r²SCAN gives Nb2NiOs5 (Cmcm) a calculated E_g of 0.00 eV.

r²SCAN+U gives ZnCrF7 (Imma) a calculated E_g of 0.64 eV.

r²SCAN+rVV10 predicts that LiSnTeI (P4/nmm) has a calculated E_g of 0.43 eV.

HSE06 predicts that CaBeAs2 (P21/m) has a calculated E_g of 0.00 eV.

GGA-PBE predicts that ZrV2H4 (I41/a) has a calculated E_g of 0.00 eV.

GGA-PBE predicts that Co2Ga (P63/mmc) has a calculated E_g of 0.00 eV.

r²SCAN gives Ca2Pd2Cd (Immm) a calculated E_g of 0.00 eV.

r²SCAN gives W3Mn3Be2B (P-62m) a calculated E_g of 0.00 eV.

DD-r²SCANH with spin-orbit coupling predicts that Cs2PoO3 (P63) has a calculated E_g of 6.25 eV.

an optimally tuned hybrid with spin-orbit coupling gives SnBr3 (R-3) a calculated E_g of 2.41 eV.

GGA-PBE gives KNi2As4 (I4/mmm) a calculated E_g of 0.00 eV.

r²SCANh predicts that double perovskite Ba2ZnWO6 has a calculated E_g of 4.31 eV.